DFT (LDA) gives hexagonal Y$_{5}$Ge$_{3}$ (space group P6$_{3}$/mcm) a DOS within ~0.4 eV of E$_{F}$ of 0.653 states/eV per atom. DFT (LDA) gives a (11-20)-oriented surface of hexagonal Ti$_{4}$InC$_{2}$P (space group P-6m2) (t$_{film}$ = 7.8 Å) a DOS within ~0.2 eV of E$_{F}$ of 0.591 states/eV per atom. DFT-r2SCAN predicts that a neutral vacant tin site (next to 2 Ge and 2 Sn) in orthorhombic ordered Si$_{0.5}$Ge$_{0.25}$Sn$_{0.25}$ (space group Pmm2) (32-atom simulation cell) has a DOS within ~0.4 eV of E$_{F}$ of 0.162 states/eV per atom. DFT-PBEsol predicts that a neutral rhodium antisite on the gold site in cubic Nb$_{6}$RhAu (space group Pm-3) (32-atom simulation cell) has a DOS within ~0.4 eV of E$_{F}$ of 1.016 states/eV per atom. DFT-PBEsol gives a (100)-oriented surface of orthorhombic Ti$_{2}$C (dititanium carbide) (space group Pnma) (t$_{film}$ = 19.8 Å) a surface energy per unit area of 2.93 J/m². DFT-HSE06 gives a neutral tin antisite on the strontium site (7-fold site) in orthorhombic Sr$_{2}$SnS$_{3}$Se (space group Ama2) (28-atom supercell, referenced to the pure elements) a defect formation energy of 4.06 eV. DFT-HSE06 gives a (110)-oriented surface of half-Heusler HfRuSb (t$_{film}$ = 17.7 Å) a DOS within ~0.2 eV of E$_{F}$ of 0.744 states/eV per atom. DFT-r2SCAN gives orthorhombic LaAuCuPt (space group Cmc2$_{1}$) a DOS within ~0.4 eV of E$_{F}$ of 0.364 states/eV per atom and a mixing energy relative to LaAuCu$_{2}$ and LaAuPt$_{2}$ in the Cmcm structure of -103.6 meV per atom. optPBE-vdW predicts that sulfur on the phosphorus site in monoclinic Ga$_{4}$Al$_{2}$N$_{5}$P (space group Cm) (1/6 substitution) (remark: doubtful: it includes the strain energy of another functional's geometry) has a ΔE$_{sub}$ of -0.65 eV. DFT-HSE06 gives the (11-20) surface of MgPb4S2Se3 (space group R3m) (6.2 Å film) (remark: doubtful: the cells may differ in a second way, such as a distortion that only some of them made, so their differences needn't come from the stated change) a VBM depth below vacuum of 4.96 eV. DFT-HSE06 predicts that hafnium on the iridium site in Cu3Au-type NbIr$_{3}$ (1/24 substitution) has a ΔE$_{sub}$ of 0.95 eV. MS1 gives sulfur on the oxygen site in trigonal BaPtBiO$_{6}$ (space group P312) (1/18 substitution) a DOS within ~0.4 eV of E$_{F}$ of 0.592 states/eV per atom. DFT-HSE06 predicts that the (010) surface of Ba2SiO2S2 (space group P21/m) (6.1 Å film) has a surface energy per unit area of 0.38 J/m². MEAM (force field) gives a (001)-oriented surface of tetragonal Co$_{2}$Pt (space group I4$_{1}$/amd) (t$_{film}$ = 5.5 Å) a surface energy per unit area of 2.51 J/m². WC predicts that molybdenum on the scandium site (8-fold site) in hexagonal Sc$_{5}$Ge$_{3}$ (space group P6$_{3}$/mcm) (1/20 substitution) (remark: doubtful: it includes the strain energy of another functional's geometry) has a ΔE$_{sub}$ of 1.19 eV. MVS predicts that a (010)-oriented surface of orthorhombic ordered In$_{0.5}$Al$_{0.5}$N (space group Pna2$_{1}$) (t$_{film}$ = 16.6 Å) has an E$_{vac}$ − E$_{CBM}$ of 3.64 eV. DFT-r2SCAN predicts that Nb substituting for Hf in HfPd2Cu (space group Pmmn) (1 in 8) has a unit-cell edge length a of 4.566 Å, a lattice constant b of 5.536 Å, a unit-cell edge length c of 4.813 Å, an average distance from the dopant site to its 12 nearest neighbors of 2.763 Å and an atomic volume change ΔΩ/Ω$_{0}$ of -0.588 %. HSEsol gives nickel on the palladium site (next to 4 Pd and 8 V) in tetragonal V$_{2}$Pd$_{3}$ (space group I4/mmm) (1/15 substitution) a DOS within ~0.4 eV of E$_{F}$ of 0.677 states/eV per atom. HISS predicts that orthorhombic Ir$_{4}$CuAl$_{2}$Ga (space group Fmm2) (remark: doubtful: it includes the strain energy of another functional's geometry) has a mixing energy relative to Ir$_{4}$CuGa$_{3}$ and Ir$_{4}$CuAl$_{3}$ in the I4/mmm structure of 7.077 meV per atom. SevenNet-l3i5 (machine-learned potential) predicts that hexagonal TiRhP (space group P-62m) has a softest optical mode frequency at q = 0 (negative if unstable) of -76.92 cm⁻¹. DFT (LDA) gives a 2D sheet of trigonal AlPSiS (space group P3m1) (layer count 2) a theoretical band gap of 1.00 eV. DFT-HSE06 gives a (001)-oriented surface of monoclinic La$_{4}$Pd$_{2}$Ag$_{5}$ (space group P2/m) (t$_{film}$ = 8.9 Å) a DOS within ~0.2 eV of E$_{F}$ of 0.625 states/eV per atom. PET-OMat-S (machine-learned potential) predicts that monoclinic CsRbH$_{2}$BrCl$_{3}$ (space group C2) has a G$_{VRH}$ of 4.79 GPa, a Hill-averaged Young's modulus of 12.43 GPa, a highest Gamma-point phonon wavenumber of the calculated cell of 1296 cm⁻¹, a mixing energy relative to CsRbH$_{2}$Cl$_{4}$ and CsRbH$_{2}$Br$_{4}$ in the I422 structure of -0.944 meV per atom, a Poisson's ratio (Voigt–Reuss–Hill average) of 0.298 and a polycrystalline longitudinal elastic wave velocity v$_{l}$ of 2.487 km/s. LDA+U gives chromium on the niobium site in trigonal Ba$_{3}$SrNb$_{2}$O$_{9}$ (space group P-3m1) (1/4 substitution) a net μ$_{spin}$ per cell of 1 Bohr magnetons and a maximum site-projected spin moment of 1.022 Bohr magnetons.